At the r²SCAN level, Co-doped tetragonal (P42/nmc) ZrO2 with Co on 3.12% of cation sites and compensating vacancies on 1.56% of O sites (cell and ions relaxed to zero stress, single Zr31CoO63 SQS cell) (remark: not checked against measurements) shows a shortest edge of the pseudocubic cell of 5.092 Å, a middle edge of the pseudocubic cell of 5.092 Å and a longest edge of the pseudocubic cell of 5.212 Å.
At the r2SCAN+rVV10 level, antipolar orthorhombic (Pbca) Hf0.5Zr0.5O2 with Sc on 6.25% of the cation sites and compensating vacancies on 1.56% of the O sites (clamped to the polar phase's (111) plane at +1% biaxial strain, in its own lowest orientation, one quasi-random Hf15Zr15Sc2O63 cell) (remark: not checked against measurements) shows a shortest edge of the pseudocubic cell of 5.039 Å, a middle edge of the pseudocubic cell of 5.104 Å and a longest edge of the pseudocubic cell of 5.250 Å.
At the r2SCAN+rVV10 level, antipolar orthorhombic Pbca ZrO2 with a zinc cation fraction of 3.12% and a compensating oxygen-vacancy concentration of 1.56% of O sites (cell and ions relaxed to zero stress, single Zr31ZnO63 SQS cell) (remark: not checked against measurements) shows a shortest edge of the pseudocubic cell of 5.029 Å, a middle edge of the pseudocubic cell of 5.095 Å and a longest edge of the pseudocubic cell of 5.252 Å.
According to HSE06, Ce-doped tetragonal Hf0.5Zr0.5O2 (P42/nmc) with 12.5% of the cation sites substituted (cell and ions relaxed to zero stress, single Hf14Zr14Ce4O64 SQS cell) (remark: not checked against measurements) has a shortest edge of the pseudocubic cell of 5.108 Å, a middle edge of the pseudocubic cell of 5.111 Å and a longest edge of the pseudocubic cell of 5.229 Å.
At the LDA level, tetragonal (P42/nmc) HfO2 with Al on 12.5% of the cation sites and compensating vacancies on 3.12% of the O sites (clamped to the polar phase's (001) plane at -2% biaxial strain, in its own lowest orientation, one quasi-random Hf28Al4O62 cell) (remark: not checked against measurements; the tetragonal cell is distorted, and is tetragonal only on average) shows a shortest edge of the pseudocubic cell of 4.838 Å, a middle edge of the pseudocubic cell of 5.079 Å and a longest edge of the pseudocubic cell of 5.156 Å.
According to PBEsol, tetragonal P42/nmc Hf0.5Zr0.5O2 co-doped with Gd on 6.25% of cation sites and F on 3.12% of anion sites (cell and ions relaxed to zero stress, single Hf15Zr15Gd2O62F2 SQS cell) (remark: not checked against measurements) has a shortest edge of the pseudocubic cell of 5.083 Å, a middle edge of the pseudocubic cell of 5.094 Å and a longest edge of the pseudocubic cell of 5.190 Å.
At the PBEsol level, P21/c monoclinic ZrO2 with 3.12% Al and 3.12% Ga cation-site substitution and 1.56% compensating O-site vacancies (cell and ions relaxed to zero stress, single Zr30AlGaO63 SQS cell) (remark: not checked against measurements) shows a shortest edge of the pseudocubic cell of 5.125 Å, a middle edge of the pseudocubic cell of 5.172 Å and a longest edge of the pseudocubic cell of 5.302 Å.
At the PBEsol level, monoclinic (P21/c) ZrO2 where La occupies 6.25% of the cation sites and F occupies 3.12% of the anion sites (cell and ions relaxed to zero stress, single Zr30La2O62F2 SQS cell) (remark: not checked against measurements) shows a shortest edge of the pseudocubic cell of 5.177 Å, a middle edge of the pseudocubic cell of 5.246 Å and a longest edge of the pseudocubic cell of 5.326 Å.
At the PBEsol level, antipolar orthorhombic (Pbca) HfO2 with Al on 12.5% of the cation sites and compensating vacancies on 3.12% of the O sites (stress-free, one quasi-random Hf28Al4O62 cell) (remark: not checked against measurements) shows a shortest edge of the pseudocubic cell of 4.961 Å, a middle edge of the pseudocubic cell of 5.017 Å and a longest edge of the pseudocubic cell of 5.162 Å.
At the LDA level, antipolar Pbca-ZrO2 with 12.5% of the host cations replaced by cerium (cell and ions relaxed to zero stress, single Zr28Ce4O64 SQS cell) shows a shortest edge of the pseudocubic cell of 5.046 Å, a middle edge of the pseudocubic cell of 5.085 Å and a longest edge of the pseudocubic cell of 5.241 Å.
At the LDA level, tetragonal (P42/nmc) HfO2 with Gd on 6.25% of the cation sites and compensating vacancies on 1.56% of the O sites (clamped to the polar phase's (111) plane at -3% biaxial strain, in its own lowest orientation, one quasi-random Hf30Gd2O63 cell) (remark: not checked against measurements; the tetragonal cell is distorted, and is tetragonal only on average) shows a shortest edge of the pseudocubic cell of 5.063 Å, a middle edge of the pseudocubic cell of 5.084 Å and a longest edge of the pseudocubic cell of 5.197 Å.
At the HSE06 level, Sc-doped tetragonal (P42/nmc) Hf0.5Zr0.5O2 with Sc on 6.25% of cation sites and compensating vacancies on 1.56% of O sites (cell and ions relaxed to zero stress, single Hf15Zr15Sc2O63 SQS cell) (remark: not checked against measurements) shows a shortest edge of the pseudocubic cell of 5.070 Å, a middle edge of the pseudocubic cell of 5.070 Å and a longest edge of the pseudocubic cell of 5.174 Å.
According to r²SCAN, monoclinic ZrO2, space group P21/c, doped with strontium (6.25% of cation sites) and containing 3.12% compensating oxygen vacancies (coherent with the (111) plane of the polar phase at +2% biaxial strain, in its own most stable orientation, one SQS supercell (Zr30Sr2O62)) (remark: not checked against measurements) has a shortest edge of the pseudocubic cell of 5.041 Å, a middle edge of the pseudocubic cell of 5.198 Å and a longest edge of the pseudocubic cell of 5.349 Å.
According to r2SCAN+rVV10, antipolar orthorhombic (Pbca) ZrO2 with Si on 12.5% of the cation sites, with the dopants filling adjacent cation planes in turn, normal to the polar phase's a axis (Zr28Si4O64 periodic cell, no epitaxial constraint, relaxed lattice) (remark: not checked against measurements) has a shortest edge of the pseudocubic cell of 5.017 Å, a middle edge of the pseudocubic cell of 5.087 Å and a longest edge of the pseudocubic cell of 5.153 Å.
At the LDA level, Ca-substituted polar orthorhombic HfO2 with Ca on 3.12% of cation sites and 1.56% of the O sites vacant to compensate it (coherent with the (001) plane of the polar phase at -1% biaxial strain, in its own most stable orientation, one SQS supercell (Hf31CaO63)) (remark: not checked against measurements) shows a shortest edge of the pseudocubic cell of 4.931 Å, a middle edge of the pseudocubic cell of 5.052 Å and a longest edge of the pseudocubic cell of 5.133 Å.
At the HSE06 level, 3.12 cat.% Al + 3.12 cat.% Y co-doped tetragonal ZrO2 (P42/nmc) with compensating O vacancies on 1.56% of O sites (cell and ions relaxed to zero stress, single Zr30AlYO63 SQS cell) (remark: not checked against measurements) shows a shortest edge of the pseudocubic cell of 5.078 Å, a middle edge of the pseudocubic cell of 5.078 Å and a longest edge of the pseudocubic cell of 5.193 Å.
At the r2SCAN+rVV10 level, ZrO2 (Pca2₁) doped with Ti at 6.25% of the cation sublattice (coherent with the (001) plane of the polar phase at -1% biaxial strain, in its own most stable orientation, one SQS supercell (Zr30Ti2O64)) (remark: not checked against measurements) shows a shortest edge of the pseudocubic cell of 4.990 Å, a middle edge of the pseudocubic cell of 5.098 Å and a longest edge of the pseudocubic cell of 5.212 Å.
According to LDA, antipolar orthorhombic (Pbca) HfO2 with Bi on 6.25% of the cation sites and compensating vacancies on 1.56% of the O sites (stress-free, one quasi-random Hf30Bi2O63 cell) (remark: not checked against measurements) has a shortest edge of the pseudocubic cell of 4.964 Å, a middle edge of the pseudocubic cell of 5.036 Å and a longest edge of the pseudocubic cell of 5.205 Å.
According to r2SCAN+rVV10, antipolar orthorhombic (Pbca) ZrO2 with Ca on 3.12% of the cation sites and compensating vacancies on 1.56% of the O sites (clamped to the polar phase's (111) plane at -3% biaxial strain, in its own lowest orientation, one quasi-random Zr31CaO63 cell) (remark: not checked against measurements) has a shortest edge of the pseudocubic cell of 4.992 Å, a middle edge of the pseudocubic cell of 5.057 Å and a longest edge of the pseudocubic cell of 5.207 Å.
At the PBEsol level, monoclinic Hf0.5Zr0.5O2, space group P21/c, doped with gallium (12.5% of cation sites) and containing 3.12% compensating oxygen vacancies (coherent with the (111) plane of the polar phase at 0% biaxial strain, in its own most stable orientation, one SQS supercell (Hf14Zr14Ga4O62)) (remark: not checked against measurements; the monoclinic phase is strongly distorted) shows a shortest edge of the pseudocubic cell of 5.059 Å, a middle edge of the pseudocubic cell of 5.141 Å and a longest edge of the pseudocubic cell of 5.371 Å.
According to r2SCAN+rVV10, monoclinic Hf0.5Zr0.5O2, space group P21/c, doped with strontium (3.12% of cation sites) and containing 1.56% compensating oxygen vacancies (coherent with the (111) plane of the polar phase at -1% biaxial strain, in its own most stable orientation, one SQS supercell (Zr16Hf15SrO63)) (remark: not checked against measurements; the monoclinic phase is strongly distorted) has a shortest edge of the pseudocubic cell of 5.072 Å, a middle edge of the pseudocubic cell of 5.162 Å and a longest edge of the pseudocubic cell of 5.369 Å.
According to LDA, oxygen-deficient antipolar Pbca Hf0.5Zr0.5O2 with cation fractions of 3.12% La and 3.12% Y compensated by vacancies at 1.56% of the oxygen positions (cell and ions relaxed to zero stress, single Hf15Zr15LaYO63 SQS cell) (remark: not checked against measurements) has a shortest edge of the pseudocubic cell of 4.984 Å, a middle edge of the pseudocubic cell of 5.049 Å and a longest edge of the pseudocubic cell of 5.212 Å.
At the r²SCAN level, antipolar orthorhombic (Pbca) ZrO2 with Al on 6.25% of the cation sites and compensating vacancies on 1.56% of the O sites (stress-free, one quasi-random Zr30Al2O63 cell) (remark: not checked against measurements) shows a shortest edge of the pseudocubic cell of 5.033 Å, a middle edge of the pseudocubic cell of 5.091 Å and a longest edge of the pseudocubic cell of 5.238 Å.
At the LDA level, HfO2 in the tetragonal P42/nmc phase with 6.25% aluminum and 6.25% niobium substitution on the cation sublattice (coherent with the (001) plane of the polar phase at -2% biaxial strain, in its own most stable orientation, one SQS supercell (Hf28Al2Nb2O64)) (remark: not checked against measurements; the tetragonal cell is distorted, and is tetragonal only on average) shows a shortest edge of the pseudocubic cell of 4.842 Å, a middle edge of the pseudocubic cell of 5.075 Å and a longest edge of the pseudocubic cell of 5.195 Å.